Calculated properties

When GeSi3C3Sn (Cm, no. 8) is calculated with r2SCAN, the average nearest-neighbor distance around Si (CN = 3) is 1.956 Å. When ordered Si0.25Ge0.75N (Pm, no. 6) is calculated with r2SCAN, the average nearest-neighbor distance around Si (CN = 3) is 1.745 Å and the average nearest-neighbor distance around Ge (CN = 3) is 1.849 Å.